BaCuGaPd (space group R3m), +3% biaxial strain in the (0001) plane, other dimensions held
functional: TM
remark: doubtful: the cell isn't fully relaxed
D(E) averaged from about 0.2 eV below to about 0.2 eV above EF: 0.628 states/eV per atom
mean magnitude of the group velocity on the Fermi surface: 4.900 10⁵ m/s
strain energy per atom: 19.66 meV/atom
mean in-plane normal stress in the tension-positive convention: 4.828 GPa

B2IrRhSr (space group I-4m2)
functional: HSE
D(E) averaged from about 0.2 eV below to about 0.2 eV above EF: 0.052 states/eV per atom

nickel monoaluminide (space group Cmcm)
functional: r²SCAN
D(E) averaged from about 0.2 eV below to about 0.2 eV above EF: 0.403 states/eV per atom
mean magnitude of the group velocity on the Fermi surface: 6.341 10⁵ m/s

GeHfZr (space group P4/nmm)
functional: BEEF-vdW
D(E) averaged from about 0.2 eV below to about 0.2 eV above EF: 0.645 states/eV per atom

Ti2ZnGa5 (space group Cmmm)
functional: GGA-PBEsol
D(E) averaged from about 0.2 eV below to about 0.2 eV above EF: 0.567 states/eV per atom
Voigt–Reuss–Hill shear modulus: 78.17 GPa
Hill-averaged Young's modulus: 190.4 GPa
Poisson's ratio (Voigt–Reuss–Hill average): 0.218
longitudinal sound speed in the polycrystalline material: 5.573 km/s
speed of sound (shear waves, polycrystal): 3.347 km/s

SrFe2Sb2 (space group P-3m1)
functional: HSE12s
remark: doubtful: it relaxed to a cell whose proportions differ from the given one's by over 8%
D(E) averaged from about 0.2 eV below to about 0.2 eV above EF: 0.290 states/eV per atom
spin polarization near the Fermi level: -21.75 %
largest atomic spin magnetic moment: 3.626 μB

CoPdSi (space group F-43m), on the lattice of IrPdSi
functional: LDA
D(E) averaged from about 0.2 eV below to about 0.2 eV above EF: 0.738 states/eV per atom
mean magnitude of the group velocity on the Fermi surface: 3.765 10⁵ m/s
largest atomic spin magnetic moment: 0.000 μB

Mg3Zr2 (space group R-3m), +3% biaxial strain in the (0001) plane
functional: LDA (VWN)
D(E) averaged from about 0.2 eV below to about 0.2 eV above EF: 0.703 states/eV per atom

marcasite-type nickel diarsenide
functional: GGA-PBEsol
D(E) averaged from about 0.2 eV below to about 0.2 eV above EF: 0.411 states/eV per atom
Voigt–Reuss–Hill shear modulus: 58.72 GPa
Hill-averaged Young's modulus: 153.1 GPa
Poisson's ratio (Voigt–Reuss–Hill average): 0.304
longitudinal sound speed in the polycrystalline material: 5.373 km/s
speed of sound (shear waves, polycrystal): 2.852 km/s

NiCu2Al4 (space group I4/mmm)
functional: GGA-PBEsol
D(E) averaged from about 0.2 eV below to about 0.2 eV above EF: 0.231 states/eV per atom
Voigt–Reuss–Hill shear modulus: 69.74 GPa
Hill-averaged Young's modulus: 177.2 GPa
C11: 186.0 GPa
C12: 102.6 GPa
C13: 99.83 GPa

CoMn (space group Pmma), at 8 GPa
functional: SOGGA
D(E) averaged from about 0.2 eV below to about 0.2 eV above EF: 0.935 states/eV per atom
mean magnitude of the group velocity on the Fermi surface: 2.878 10⁵ m/s

HfRuRhGa (space group F-43m), +4.5% biaxial strain in the (001) plane, other dimensions held
functional: HSE
D(E) averaged from about 0.2 eV below to about 0.2 eV above EF: 0.071 states/eV per atom
strain energy per atom: 86.72 meV/atom
mean in-plane normal stress in the tension-positive convention: 18.45 GPa

B2Cr3V (space group Fmm2), +1.6% uniaxial strain along [001], other dimensions held
functional: r2SCAN+rVV10
D(E) averaged from about 0.2 eV below to about 0.2 eV above EF: 0.742 states/eV per atom
strain energy per atom: 3.932 meV/atom
applied uniaxial stress (σ > 0 for tension): 8.291 GPa

NaCl-type tin arsenide
functional: GGA-PBEsol
D(E) averaged from about 0.2 eV below to about 0.2 eV above EF: 0.313 states/eV per atom
mean magnitude of the group velocity on the Fermi surface: 15.09 10⁵ m/s
Voigt–Reuss–Hill shear modulus: 35.98 GPa
Hill-averaged Young's modulus: 92.84 GPa
C11: 162.8 GPa
C12: 29.17 GPa

BaNi2P2 (space group I4/mmm), at 3 GPa
functional: r2SCAN+SOC
D(E) averaged from about 0.2 eV below to about 0.2 eV above EF: 0.671 states/eV per atom

BLaRu2Si2 (space group P4/mmm)
functional: r²SCAN
D(E) averaged from about 0.2 eV below to about 0.2 eV above EF: 0.400 states/eV per atom
direction-averaged Drude plasma frequency: 4.061 eV
Drude ħω_p (ab-plane component): 3.550 eV
Drude plasma energy ħω_p along the c axis: 4.925 eV
(ρλ)_avg over directions: 16.03 10⁻¹⁶ Ω m²
ρ0λ within the basal plane: 19.66 10⁻¹⁶ Ω m²